{"compound": "monoclinic La2CoSn2", "space_group": "C2/m, no. 12", "method": "DFT-r2SCAN", "Néel temperature [K]": 99, "mean-field ordering temperature [K]": 130, "Curie–Weiss temperature [K]": 8.9, "spin wave (SW) bandwidth W_SW [meV]": 105, "spin-wave velocity along the fastest direction [km s⁻¹]": 39}
{"compound": "V2Ga", "space_group": "Cmcm", "method": "DFT-r2SCAN", "remark": "The state that began with all its spins parallel has lost its moments, and lies 6.0 meV per spin above this order in r2SCAN, which is far less than parallel spins do in the model. So its spins don't follow the model, and none of these values can be relied on", "Néel temperature [K]": 218}
{"compound": "Hf2CoGa", "space_group": "P21/m", "method": "DFT-r2SCAN", "remark": "The state that began with all its spins parallel has lost its moments, and lies 20 meV per spin above this order in r2SCAN, which is far less than parallel spins do in the model. So its spins don't follow the model, and none of these values can be relied on", "Néel temperature [K]": 101, "Curie–Weiss temperature [K]": -239}
{"compound": "CaLa3Bi2", "space_group": "P-4m2", "method": "DFT-r2SCAN", "Néel temperature [K]": 134, "mean-field ordering temperature [K]": 186, "Curie–Weiss temperature [K]": 125, "minimum spin-wave velocity [km s⁻¹]": 30}